formula & case & functional & remark & result \\
\hline
Ni(111) surface reaction CpH_ads → Cp_ads + H_ads & - & rev-vdW-DF2 & not checked against measurements & reaction energy (each species adsorbed separately) -0.65 eV \\
clean Si(100)-p(2×2) with asymmetric dimers & etch step ClF3(g) → ClF (near the surface, with no covalent bond to it) + 2 F (each on 1 Si) (ClF3 breaking its Cl-F bond), in-plane cell area of 1.18 nm² & HSE06-D3(BJ)//r²SCAN+rVV10 & not checked against measurements & reaction energy (from the separated reactants to the product) -8.17 eV \\
reaction chain-C6* → 2 CCC* on Al/Co-terminated CoAl(110) & chain-C6: a chain of bare carbon atoms & optB88-vdW//rev-vdW-DF2 & not checked against measurements; the program warned about an electronic state & reaction energy (each species adsorbed separately) 0.19 eV \\
Si$_{0.5}$Ge$_{0.5}$(100)-(2×1) surface, each dimer atom capped by one Cl & etch step (*Ge)(*Si)SiCl2 → the surface without it + SiCl2(g) (SiCl2 leaving; once the site has reacted with 1 Cl2), cell area 1.22 nm² & rev-vdW-DF2//r²SCAN+rVV10 & not checked against measurements; includes the strain of a crowded layer; one random arrangement of the alloy & reaction energy (to the adsorbed products, before desorption) 1.19 eV \\
surface reaction CH$_{3}$NH_ads → CH$_{2}$NH_ads + H_ads on RhAl(110), Al/Rh termination & - & optB88-vdW//rev-vdW-DF2 & not checked against measurements & reaction energy (each species adsorbed separately) 0.24 eV \\
bare Ru(0001) slab & reaction Hf(NMe2)4 → Hf(NMe2)3* + NMe2* (Hf(NMe2)4 = tetrakis(dimethylamido)hafnium) at a full inhibitor layer of benzotriazole (bound by benzotriazole → C6H5N3*; 1.9 per nm²), supercell area of 1.57 nm² & r²SCAN+rVV10 & not checked against measurements & reaction energy (from the separated reactants to the adsorbed products) -1.56 eV \\
the reaction SiCH3* + H* → CH4* + Si* on Si-terminated NiSi2(111) & - & rev-vdW-DF2 & not checked against measurements & reaction energy (each species adsorbed separately) -0.07 eV \\
TiN(111) surface with a full O monolayer at bulk-continuation N sites, one in three O present as O-H & reaction O-H* + MoO2Cl2 → O-MoOCl2(OH)*, supercell area of 0.93 nm² & optB88-vdW//r²SCAN+rVV10 & not checked against measurements & reaction energy (from the separated reactants to the adsorbed products) -1.22 eV \\
dissociation of adsorbed CNC(CH₃)NC into adsorbed CNC(CH₂)NC and H on Co(0001) & - & RPBE//rev-vdW-DF2 & not checked against measurements & reaction energy (each species adsorbed separately) 0.74 eV \\
bare W(110) slab & reaction [CH2O]* + Mo(cht)(CO)3 → [CH2O]Mo(cht)(CO)2* + CO (Mo(cht)(CO)3 = tricarbonyl(cycloheptatriene)molybdenum) at a full inhibitor layer of trimethoxy(propyl)silane (bound by Si(nPr)(OMe)3 → SiC5H13O2* + CH2O* + ½ H2; 2.0 per nm²), supercell area of 1.48 nm² & optB88-vdW//r²SCAN+rVV10 & not checked against measurements; the separated products may be too high & reaction energy (from the separated reactants to the separated products) 1.10 eV \\
reaction TiI4* + SiCl3* → TiI3* + SiCl3I* on Si-terminated TiSi(210) (axes b < c < a) & - & RPBE//rev-vdW-DF2 & this method puts whole depositions too far uphill & reaction energy (each species adsorbed separately) 0.74 eV \\
the reaction H2* → 2 H* on Al-terminated θ-CuAl2(001) & - & rev-vdW-DF2 & not checked against measurements & reaction energy (each species adsorbed separately) -0.13 eV \\
the reaction SiF3CH3* → CH3* + SiF3* on Si-terminated MnP-type RhSi(011) (axes b < a < c) & - & RPBE//rev-vdW-DF2 & not checked against measurements & reaction energy (each species adsorbed separately) -0.45 eV \\
the reaction SiHCH3* → SiCH3* + H* on Ni/Si-terminated NiSi(111) & - & optB88-vdW//rev-vdW-DF2 & not checked against measurements & reaction energy (each species adsorbed separately) -0.80 eV \\
amorphous phase of TiO$_{2}$ & reaction Ti-O + NH3 → Ti-NH2 + H-O of one molecule with one Ti-O bond, lowest of all such bonds tested & rev-vdW-DF2 on r²SCAN+rVV10 geometries & the same calculation in r2SCAN+rVV10 missed its lab check on reaction energies; a learned potential made the glass; the search is unsure in glasses with a metal; the attacked bond doesn't fully break & reaction energy (from the free gas and the empty glass, negative if favourable) -0.15 eV \\
the reaction SiOC(CF3)(CHC(CF3)(O))* → hfac* + Si* on Ir(111) & hfac: hexafluoroacetylacetonate & rev-vdW-DF2 & not checked against measurements & reaction energy (each species adsorbed separately) 0.33 eV \\
the reaction iPr-dad* → 2 CH3CH(CH3)NCH* on Si-terminated CoSi2(111) & iPr-dad: 1,4-diisopropyl-1,4-diazabutadiene & optB88-vdW//rev-vdW-DF2 & not checked against measurements & reaction energy (each species adsorbed separately) -0.06 eV \\
hydroxylated ($\bar{1}$11) surface of monoclinic ZrO$_{2}$, with 4.5 bridging OH groups per nm² & reaction OH* + Hacac → acac* + H2O (Hacac = acetylacetone (enol)), supercell area of 1.33 nm² & rev-vdW-DF2//r²SCAN+rVV10 & not checked against measurements & reaction energy (from the separated reactants to the adsorbed products) -1.23 eV; reaction energy (from the separated reactants to the separated products) -0.24 eV; reaction energy (from the separated reactants to the separated products, with the surface annealed) -0.38 eV; desorption energy of the gaseous product 0.98 eV \\
reaction Al(CH$_{3}$CH(CH$_{2}$)CH$_{3}$)* → Al* + CH$_{3}$CH(CH$_{2}$)CH$_{3}$* on Al/Sc-terminated Al$_{3}$Sc(111) & - & rev-vdW-DF2 & this method puts whole depositions too far uphill & reaction energy (each species adsorbed separately) 0.27 eV \\
CH$_{3}$CH$_{2}$CH$_{2}$CH$_{3}$* → CH$_{3}$CH$_{2}$CH$_{2}$CH$_{2}$* + H* on Rh(111) & - & r²SCAN+rVV10//rev-vdW-DF2 & not checked against measurements; the slab's lower magnetic state isn't used & reaction energy (each species adsorbed separately) -0.04 eV \\
reaction Ir(C2H4)(Cp)* → Ir(C2H4)* + (Cp)* on Al/Ir-terminated IrAl(110) & - & rev-vdW-DF2 & this method puts whole depositions too far uphill & reaction energy (each species adsorbed separately) 0.20 eV \\
loss of one H atom from adsorbed CH$_{3}$CH to the surface, forming CH$_{3}$C* and H*, on Al-terminated Al$_{3}$Ti(110) & - & RPBE//rev-vdW-DF2 & not checked against measurements & reaction energy (each species adsorbed separately) 0.35 eV \\
bare Cu(111) slab & reaction FC6H4NH2 → C6H5FN* + H* (by N-H scission), supercell area of 0.88 nm² & rev-vdW-DF2//r²SCAN+rVV10 & not checked against measurements & reaction energy (from the separated reactants to the adsorbed products, with the surface annealed) -0.28 eV \\
α-AlF3(01-12) with one added AlF3 unit & ligand transfer F* + Si(CH3)4 → CH3* + SiF(CH3)3, which hands CH3 to the added Al atom (originally bonded to 5 F), 1.92 nm² cell & ωB97M-V//r²SCAN+rVV10 & not checked against measurements; the product has a lower form & reaction energy (from the separated reactants to the separated products) 0.54 eV; desorption energy of the gaseous product 1.61 eV \\
amorphous Al$_{2}$O$_{3}$ surface with an OH density of 7.2 nm⁻² & reaction O-H* + Si3H8 → O-SiH2(SiH3)* + SiH4, supercell area of 1.11 nm² & rev-vdW-DF2//r²SCAN+rVV10 & not checked against measurements; one patch of a glass that a learned potential made; other bonds change too; the slab has a lower form & reaction energy (from the separated reactants to the adsorbed products) -1.54 eV; reaction energy (from the separated reactants to the separated products) -1.23 eV; desorption energy of the gaseous product 0.31 eV \\
amorphous SiO$_{2}$ dried to 1.4 free OH per nm², with strained Si atoms exposed & reaction O-H* + SnCl4 → O-SnCl3* + HCl, supercell area of 1.45 nm² & rev-vdW-DF2//r²SCAN+rVV10 & not checked against measurements; one patch of a glass that a learned potential made; the slab has a lower form & reaction energy (from the separated reactants to the adsorbed products) -0.06 eV; reaction energy (from the separated reactants to the separated products) 0.22 eV; desorption energy of the gaseous product 0.28 eV \\
dissociation of adsorbed SiH$_{2}$Br into adsorbed SiHBr and adsorbed H on the Si-terminated (021) surface of C49-TiSi$_{2}$ (indexed with a < c < b) & - & rev-vdW-DF2 & not checked against measurements & reaction energy (each species adsorbed separately) -0.17 eV \\
the reaction CH3C(CH3)N* → CH3C(CH2)N* + H* on Si-terminated Mo3Si(110) & - & r²SCAN+rVV10//rev-vdW-DF2 & not checked against measurements & reaction energy (each species adsorbed separately) 0.17 eV \\
dissociation of adsorbed CCHCHCHC into adsorbed CCHCHCC and H on Al/Ni-terminated NiAl(110) with 8.5 preadsorbed O atoms per nm² & A = 0.94 nm² & RPBE//rev-vdW-DF2 & not checked against measurements; the layer rearranges into a higher form than its reference, and a lower one may exist & reaction energy (each species adsorbed separately) 1.59 eV \\
surface reaction MoOCl$_{4}$(ads) + AlH$_{3}$(ads) → AlH$_{3}$Cl(ads) + MoOCl$_{3}$(ads) on Mo(110) & - & rev-vdW-DF2 & this method puts whole depositions too far uphill; a bond is so stretched that an adsorbate may be little more than its pieces & reaction energy (each species adsorbed separately) -0.56 eV \\
O atom transfer from adsorbed WOI$_{2}$ to the Si-terminated (112) surface of tetragonal WSi$_{2}$, leaving WI$_{2}$* & - & rev-vdW-DF2 & this method puts whole depositions too far uphill; the surface itself rearranges & reaction energy (each species adsorbed separately) -0.45 eV \\
Al–ligand bond scission on Al-terminated Al$_{3}$Ta(110) (Al(CH$_{3}$CH(CH$_{2}$)CH$_{3}$)Br$_{2}$* → AlBr$_{2}$* + CH$_{3}$CH(CH$_{2}$)CH$_{3}$*) & - & r²SCAN+rVV10//rev-vdW-DF2 & this method puts whole depositions too far uphill & reaction energy (each species adsorbed separately) 0.62 eV \\